[r2SCAN] Ni2 Sc1 in Fd3̄m: bulk modulus K = 156 GPa
[r2SCAN] Cs1 La1 Nb2 O7 in Pmc2₁: modulus of rigidity (G) = 40 GPa, elastic modulus = 101 GPa
[SCAN] Cd1 Ge1 Li2 O5 Zn1 in P2₁: total magnetic moment per atom = 0.00 μB/atom
[r2SCAN] O6 Os1 Ta1 in Fm3̄m, (100) face: r²SCAN adsorption energy of H = -0.89 eV
[r2SCAN+rVV10] F8 Ni1 Ti1 in C2/c, (010) face (remark: the crystal distorts in a learned potential): E_vac − E_CBM (semilocal DFT) = 9.10 eV, depth of the valence band maximum below the vacuum level in semilocal DFT = 10.66 eV
[r2SCAN] Ge2 S3 Zn1 in Imm2: formation energy per atom = -0.43 eV atom⁻¹
[r2SCAN+rVV10] NaInSn2Se2S4 in C2/m, interstitial Ag: volume change on inserting one Ag atom = -9.2 Å^3, difference in total cell magnetic moment (with minus without one interstitial Ag atom) = 0.00 μ_B
[r2SCAN+rVV10] B1 Cu2 Ga1 Te4 in I4̄2m: modulus of rigidity (G) = 33 GPa, elastic modulus = 85 GPa
[r2SCAN] AlTiO3F in P42/m: density ρ = 3.97 g cm⁻³, energy above the lowest-energy combination of other phases = 58 meV per atom, cohesive energy = 6.33 eV atom⁻¹
[r2SCAN, for its lowest face] NaSr2Co8Al8 in P4/mmm: surface energy = 0.27 J m⁻², work function Φ = 2.60 eV
[r2SCAN+rVV10] Mo7 Se20 in P3: mean atomic volume = 25.5 Å^3/atom
[r2SCAN+U] RbMo5O8 in C2/m: computed minimum direct energy gap = 2.98 eV